{"compound": "Mg2HgZn2O5", "space_group": "R3m", "system": "at 3 GPa", "method": "CHGNet 0.3.0+D3(BJ) (machine-learned potential)", "volume [Å³/atom]": 12.8}
{"compound": "Ag2Al5", "space_group": "C2/m", "method": "LDA", "computed band gap [eV]": 0.00}
{"compound": "Hg6S4SeTe", "space_group": "P3m1", "method": "WC", "remark": "doubtful: it includes the strain energy of another functional's geometry", "energy of formation [eV/atom]": -0.31}
{"compound": "LuSbTe", "space_group": "I4/mmm", "method": "PBEsol", "elastic constant C44 [GPa]": 27.86, "Poisson's ratio (Hill average)": 0.275, "longitudinal speed of sound in a polycrystal [km/s]": 3.621, "transverse speed of sound in a polycrystal [km/s]": 2.018, "elastic Debye temperature [K]": 225.2}
{"compound": "Y2Ni2GeSi", "space_group": "P-6m2", "method": "PBEsol", "bulk modulus [GPa]": 107}
{"compound": "SrAl", "space_group": "Cmcm", "method": "HSE06", "remark": "doubtful: it includes the strain energy of another functional's geometry", "energy of formation [eV/atom]": -0.19}
{"compound": "HgZn4Te5", "space_group": "P3m1", "method": "LDA", "mean electron mass [m_e]": 0.06}
{"compound": "Sc4Cu4O4SSe3", "space_group": "P4mm", "method": "optB86b-vdW", "remark": "doubtful", "hole mass (harmonic mean over directions) [m_e]": 0.580}